With LDA, we obtain for IrTc3Si4 [R3, No. 146] an inverse absorption coefficient α⁻¹ at 30.4 nm from time-dependent density functional theory of 17.8 nm, an inverse absorption coefficient α⁻¹ at 58.4 nm from time-dependent density functional theory of 8.1 nm, a TDDFT reflectance at 30.4 nm of 0.67 % and a TDDFT reflectance at 58.4 nm of 34.4 %. With HSE06, we obtain for CdSbAsO6 [P312] a calculated energy gap of 3.75 eV. With r²SCAN+rVV10, we obtain for RhLuC2 [Amm2, No. 38] a magnetic moment of 0.00 μB/atom. Calculations on EuCoO3 [Imma] with r²SCAN yield an E_f of -2.23 eV per atom.